Computed values

Within OFR2, a neutral Mg-on-Pt antisite (site 2 of 4) in MgPt9Al2 (space group P4/mmm) (48-atom cell, from the pure elements) (remark: doubtful: it includes the strain energy of another functional's geometry) is found to have a ΔE_f of -0.96 eV.
A neutral vacancy on the Ga sublattice (site 2 of 2) in Ga3Al4N7 (space group #12) (vs. pure elements, 42 atoms/cell) was studied in DFT (PBEsol) (remark: doubtful), where its ΔE_f equals 4.82 eV.
Within HSE06 hybrid DFT, neutral interstitial C in Hf4Mn (space group #87) (25-atom cell, Hf-rich growth conditions) (remark: doubtful: it includes the strain energy of another functional's geometry) is found to have a ΔE_f of -1.43 eV.
Neutral interstitial Hg in CdHgZn3Te5 (space group #8) (vs. pure elements, 30 atoms/cell) was studied in mBEEF (remark: doubtful: it includes the strain energy of another functional's geometry), where its ΔE_f equals 1.71 eV.
A neutral vacancy on the Ga sublattice in PtAuGa2 (space group #164) (vs. pure elements, 36 atoms/cell) was studied in HSE06 hybrid DFT (remark: doubtful: it includes the strain energy of another functional's geometry), where its ΔE_f equals 1.48 eV.
A neutral Ga-on-In antisite (next to 4 As) in In3GaAs3Sb (space group Amm2) (32-atom cell, from the pure elements) was studied in r2SCAN+D3(BJ) (remark: doubtful: it includes the strain energy of another functional's geometry), where its ΔE_f equals 0.17 eV.
Within MS1, a neutral Cr-on-N antisite in Cr3N (space group P312) (24-atom cell, N-rich) (remark: doubtful: it includes the strain energy of another functional's geometry) is found to have a ΔE_f of 4.33 eV.
A neutral vacancy on the P sublattice (site 2 of 2) in GaAl5N4P2 (space group #8) (vs. pure elements, 24 atoms/cell) was studied in r2SCAN meta-GGA, where its ΔE_f equals 2.83 eV.
A neutral vacancy on the Zn sublattice (next to 1 S and 3 Se) in CdZn3S3Se (space group #156) (vs. pure elements, 32 atoms/cell) was studied in r2SCAN meta-GGA, where its ΔE_f equals 3.88 eV.
Within DFT (PBEsol), a neutral Bi vacancy in CaBi2O6 (space group P42/mnm) (36-atom cell, from the pure elements) (remark: doubtful: the cell isn't fully relaxed) is found to have a ΔE_f of 10.44 eV.
Within rVV10, neutral antisite Se on the Sn sublattice (site 3 of 3) in TaSn3S7Se (space group #156) (vs. pure elements, 36 atoms/cell) is found to have a ΔE_f of 1.97 eV.
A neutral vacancy on the La sublattice in La2Ni3P4 (space group #115) (vs. pure elements, 36 atoms/cell) was studied in PET-OMat-S (machine-learned potential), where its ΔE_f equals 4.59 eV.
Within HSE06 hybrid DFT, a neutral vacancy on the B sublattice in FeIrB (space group #43) (vs. pure elements, 24 atoms/cell) (remark: doubtful: it includes the strain energy of another functional's geometry) is found to have a ΔE_f of 1.23 eV.
Neutral interstitial C in PtPd3 (space group #139) (32-atom cell, Pd-rich growth conditions) was studied in DFT (PBEsol), where its ΔE_f equals 0.76 eV.
Within MACE-MPA-0 (machine-learned potential), neutral antisite Si on the C sublattice (next to 3 Ta and 3 Ti) in TaTi2C2Si (space group #164) (vs. pure elements, 48 atoms/cell) is found to have a ΔE_f of 3.19 eV.
Within PET-OMat-S (machine-learned potential), a neutral vacancy on the Nb sublattice in Mg4NbPd5 (space group #123) (vs. pure elements, 40 atoms/cell) is found to have a ΔE_f of 1.81 eV.
A neutral vacancy on the N sublattice (site 1 of 3) in In2GaN3 (space group #115) (vs. pure elements, 48 atoms/cell) was studied in r2SCAN meta-GGA, where its ΔE_f equals 2.30 eV.
Within DFT (PBEsol), neutral interstitial F in PbSn5Se6 (space group #12) (vs. pure elements, 36 atoms/cell) is found to have a ΔE_f of -2.26 eV.
Within r2SCAN+SOC, a neutral vacancy on the Zr sublattice (5-fold site) in Zr5Sb3Se (space group #193) (vs. pure elements, 36 atoms/cell) (remark: doubtful: it includes the strain energy of another functional's geometry) is found to have a ΔE_f of 1.02 eV.
Within DFT (PBEsol), a neutral vacancy on the Ag sublattice (site 2 of 2) in LaAu10Ag2 (space group #2) (vs. pure elements, 26 atoms/cell) is found to have a ΔE_f of 0.65 eV.
A neutral Ru vacancy in Zr2RuGe2 (space group P4/mbm) (30-atom cell, from the pure elements) was studied in DFT (PBEsol), where its ΔE_f equals 2.22 eV.
Within DFT (PBEsol), a neutral vacancy on the Hg sublattice (site 2 of 3) in Hg3Zn3SeTe5 (space group #6) (vs. pure elements, 24 atoms/cell) is found to have a ΔE_f of 1.51 eV.
A neutral vacancy on the As sublattice in Zr5Si2As (space group #69) (vs. pure elements, 32 atoms/cell) was studied in r2SCAN meta-GGA, where its ΔE_f equals 5.74 eV.
Within DFT (PBEsol), a neutral Ga-on-Pt antisite (next to 2 Ga, 8 Pt and 2 Ti) in TiPt6Ga (space group P4/mmm) (32-atom cell, from the pure elements) (remark: doubtful) is found to have a ΔE_f of -0.34 eV.